DFT results

We ran transition-state theory on r2SCAN+rVV10 on a single Cu adatom on Ta(110) with Sn in a quarter of its top layer (remark: not checked against measurements; the added element's arrangement is assumed) and found that its adatom hop rate per path along the easy diffusion direction at 25 °C is 0.28 s⁻¹, its adatom hop rate per path along the easy diffusion direction at 100 °C is 110 s⁻¹, its adatom hop rate per path along the easy diffusion direction at 250 °C is 94000 s⁻¹ and its adatom hop rate per path along the easy diffusion direction at 400 °C is 4.1e+06 s⁻¹.

We ran B2GP-PLYP-D3(BJ)//ωB97X-D3(BJ) on the gas-phase dissociative ionization e⁻ + RuMeCl → RuCl + CH3⁺ + 2 e⁻ (remark: not checked against measurements; a ground state's spin is unsure) and found that its thermochemical threshold at 0 K is 11.94 eV.

When an As atom occupying an O lattice site in periclase (magnesium oxide) is calculated with r²SCAN, the r_min(As–O), charge state q = +5 is 1.76 Å, the off-center displacement of As (charge state +5) is 1.39 Å, the r_min(As–O), charge state q = +4 is 1.79 Å, the off-center displacement of As (charge state +4) is 1.48 Å, the r_min(As–O), charge state q = +3 is 1.86 Å and the off-center displacement of As (charge state +3) is 1.41 Å.

When a Ga atom (bonded to 4 O; 2.94 Å from the defect) at interstitial H (charge -1; as H on metal; nearest metals Ga at 1.6 Å, In at 2.4 Å, Zn at 2.9 Å, Ga at 2.9 Å and Ga at 3.0 Å) in a-InGaZnO (In:Ga:Zn = 1:3:6) is calculated with HSE06 on r2SCAN geometries (remark: such values missed their lab check; a learned potential made the glass; usually not the lowest form at this charge), the nuclear quadrupole coupling constant C_Q of ⁷¹Ga is 16.3 MHz.

We ran r²SCAN on a Ga atom (bonded to 4 O; 3.70 Å from the defect) at interstitial H (charge -1; as H on metal; nearest metals Zn at 1.6 Å, Zn at 1.7 Å, Zn at 2.5 Å, Zn at 2.9 Å and Zn at 3.1 Å) in amorphous InGaZnO4 of low density (5.53 g/cm³) (remark: not checked against measurements; a learned potential made the glass; usually not the lowest form at this charge; includes a lasting rearrangement of the glass; without the cell's charged background, about 0.2 eV higher per unit of positive charge; with the core hole its sign may differ) and found that its initial-state Ga 1s core-level binding energy shift relative to the Ga average in the defect-free film is 0.12 eV and its initial-state Ga 1s core-level shift (CLS) from the same atom's binding energy in the pristine structure is 0.02 eV.

We ran HSE06 on r2SCAN geometries on an O atom (neighbours Ga at 1.85 Å (which has 4 O), Zn at 2.01 Å (5 O), Zn at 2.04 Å (4 O), Zn at 2.07 Å (4 O); 2.53 Å from the defect) at interstitial H (charge 0; as H on metal; nearest metals Zn at 1.7 Å, Zn at 1.8 Å, Ga at 3.2 Å, Ga at 3.3 Å and Ga at 3.3 Å) in amorphous ternary oxide containing gallium and zinc in a mole ratio of 1 to 1 (remark: a learned potential made the glass; the structure isn't a minimum in HSE06; this form is never the stable one in HSE06) and found that its ¹⁷O Fermi contact term is -32.1 MHz, its smallest-magnitude principal value of the ¹⁷O hyperfine tensor is -11.5 MHz, its principal ¹⁷O hyperfine coupling constant of intermediate magnitude is -11.6 MHz and its principal value of A(¹⁷O) with the largest magnitude is -73.3 MHz.

When gas-phase negative ion formation via e⁻ + PbO2 → PbO + O⁻ is calculated with CCSD(T)//ωB97X-D3(BJ) (remark: not checked against measurements; some of this molecule's thresholds have a large triples correction), the thermochemical threshold at 0 K is 0.28 eV.

We ran r2SCAN+rVV10 on the reaction C5HF6O2* + H* → Hhfac at a full inhibitor layer of hexafluoroacetylacetone (enol) (bound by Hhfac + NH2* → C5HO2F6* + NH3; 1.7 per nm²) on amorphous Si3N4 with surface densities of 4.3 NH2 and 4.3 NH per nm² (1.16 nm² cell) (remark: one patch of a glass that a learned potential made; the slab has a lower form) and found that its H–O separation at the saddle point for the bond that forms is 0.99 Å, its N–Si separation at the saddle point for the bond that forms is 1.88 Å, its N–H separation at the saddle point for the bond that breaks is 2.04 Å, its O–Si separation at the saddle point for the bond that breaks is 3.31 Å, its lower bound on the imaginary frequency of the transition state is 131 cm^-1 and its zero-point energy correction to the activation energy is -0.06 eV.

We ran RPBE-D3//r2SCAN+rVV10 on SiI4 on hydroxylated α-quartz SiO2(0001) with 9.7 geminal (Q2) silanols per nm² (coverage 0.70 per nm², intact) (remark: the same calculation in r2SCAN+rVV10 missed its lab check) and found that its binding energy to the surface (negative if bound) is -0.49 eV.

We ran one-shot HSE06 on r2SCAN+rVV10 orbitals and geometries on a free-standing (100) film of 6 cation layers cut from rutile (P42/mnm) SnO2 (2×1 cell, with 1 × (O replaced by 2 F) on each face per 30 Å² cell) (remark: not checked against measurements; the k-mesh can miss a band edge) and found that its average ionization potential of the two surfaces is 9.91 eV.

When pyridine adsorbed on amorphous Al2O3 with 7.2 F per nm² (coverage 0.90 per nm², intact) is calculated with r2SCAN+rVV10 (remark: one small patch, and a learned potential made the glass; the surface is metastable, as it has a lower form), the shortest interfacial N-Al bond, adsorbate N to substrate Al is 1.99 Å and the largest-magnitude change in C-N bond length on adsorption (signed) is 0.011 Å.

We ran ωB97M(2)//PBE0-D3(BJ) on the gas-phase reaction Zr(NMe2)3(O2CH) → Zr(NMe2)3 + O2CH (remark: not checked against measurements; the functionals disagree widely) and found that its DH_298 (bond dissociation enthalpy) is 555.0 kJ/mol.

When tetrakis(dimethylamido)hafnium adsorbed on a full inhibitor layer of benzenethiol (bound by PhSH → C6H5S* + ½ H2; 5.4 per nm²) on clean copper (111) surface (1.48 nm² cell, gas at 10 Pa) is calculated with transition-state theory on r2SCAN+rVV10 (remark: not checked against measurements; with estimated vibrations), the log10 of the equilibrium fractional coverage by the intact molecule at 250 °C, ignoring reactions is -9.8.

We ran HSE on interstitial C in 2H-WS2 in P63/mmc (with the pure elements as reservoirs) (remark: a lower state may be missing; not checked against measurements) and found that its defect formation energy at mid-gap is 3.87 eV, its defect charge state q (E_F at midgap) is -1 e, its formation energy at the VBM for charge state 0 is 3.98 eV, its formation energy at the VBM for charge state -1 is 4.66 eV and its formation energy at the VBM for charge state -2 is 5.90 eV.

We ran DD-PBE0 on HSE06 geometries on an oxygen divacancy in monoclinic hafnia in P21/c (charge -3, spin 1/2, on the O site with 4 Hf at a mean 2.20 Å and the O site with 4 Hf at a mean 2.20 Å, about Ci symmetry) and found that its net unpaired spin on all hafnium atoms combined is 0.74 electrons and its net unpaired spin on all oxygen atoms combined is 0.26 electrons.

When the reaction BH2OC(CF3)(CHC(CF3)(O))* → BHOC(CF3)(CHC(CF3)(O))* + H* on Ir(211) is calculated with r2SCAN+rVV10//rev-vdW-DF2 (remark: not checked against measurements; a bond is so stretched that an adsorbate may be little more than its pieces), the ΔE_rxn (species adsorbed separately) is -0.88 eV.

When m-phase Hf0.5Zr0.5O2 (P21/c), Ca dopant at 3.12% of cation sites, O vacancies at 1.56% (charge-compensating) and 1.56% (uncompensated) of O sites (stress-free, one quasi-random Zr16Hf15CaO62 cell) is calculated with LDA (remark: not checked against measurements), the shortest edge length of the pseudo-cubic unit cell is 5.075 Å, the middle pseudocubic lattice parameter is 5.161 Å and the longest pseudocubic lattice constant is 5.236 Å.

We ran RPBE ΔSCF on r2SCAN+rVV10 geometries on an F atom (bonded to B; one of 2 alike) of intact adsorbed BF3 on O(2×1)/Mo(110) with threefold-hollow adsorption at θ_O = 0.5 (coverage 0.89 per nm²) (remark: not checked against measurements) and found that its F 1s core-electron binding energy shift (ΔCEBE) relative to F bound to B in an isolated BF3 molecule once the adsorbate-free substrate's work function is added is -3.98 eV.

When orthorhombic CaPtIn in Pnma (r2SCAN structure, axes b < a < c) is calculated with PBEsol + Boltzmann transport with a constant mean free path (remark: the same calculation in r2SCAN missed its lab check; so anisotropic that a polycrystal's value can lie far from the mean), the Hall carrier concentration n_H at 295 K (from the magnitude of the mean R_H) is 6.69 ×10²² cm⁻³ and the Hall mobility at 295 K divided by the mean free path in nm is 0.562 cm2/V·s.

When a Mo atom (in Cl2MoO2; bonded to 2 O and 2 Cl, and to N of the surface) of reacted MoO2Cl2 (split into ClMoO2 (on Ga and N) and Cl (on Ga)) on pristine GaN (10-10) facet (coverage 1.01 per nm²) is calculated with r2SCAN on r2SCAN+rVV10 geometries (remark: other products may be lower; less sure, as electrons probably drifted into a level that the hole pulls down), the Mo Bader charge (core-hole state, incl. hole charge) is 2.09 e and the adsorbate Bader electron gain in the core-hole state (overstates charge transfer) is 0.72.

When the aqueous equilibrium [Ru(C2H4NO2)(H2O)4]²⁺ ⇌ [Ru(C2H4NO2)(OH)(H2O)3]⁺ + H⁺ (ligand, in any protonation state: glycinate) is calculated with PBE0-D3(BJ)/SMD//B3LYP-D4 with no outer waters and a literature proton hydration energy (remark: the same calculation in ωB97M-V/SMD missed its lab check; the method's mean absolute error on like measurements is 4.1 log units), the acid dissociation constant (pKa) at 25 °C is -1.0.

We ran optB88-vdW on rev-vdW-DF2 geometries on an ordered monolayer of the phosphonic acid C11H25O3P (R-PO(OH)2 → RPO3H* + ½ H2, R = undecyl) on bare Ru(0001) (3.17 molecules per nm², 1 per cell) (remark: not checked against measurements; noisy by about 0.05 eV) and found that its bare-surface work function Φ_0 is 5.32 eV.

When layered hexagonal (held flat) AlN with Ca on 8.33% of the cation sites and V on 4.17% of the cation sites (stress-free, one quasi-random Al42Ca4V2N48 cell) is calculated with r2SCAN+rVV10 (remark: not checked against measurements), the energy difference from the wurtzite phase, E − E_wurtzite is 187.1 meV per formula unit.

We ran ωB97X-D3(BJ) on gaseous MoH(O)(OH)I2 and found that its dipole moment is 2.35 D.